Calculated properties

When Fm-3m ScAs(100) on I-42d CdGeAs2(100) is calculated with r2SCAN+rVV10 with HSE06 band edges (remark: this method failed a lab check: a barrier's change between two metals on one substrate), the electron barrier is 0.0488 eV and the hole barrier is 0.405 eV. When monolayer PtSTe stacked on monolayer PtTe$_{2}$ is calculated with r2SCAN+rVV10 with HSE06 band edges, the electron barrier from the lower sheet into the upper is 0.0767 eV.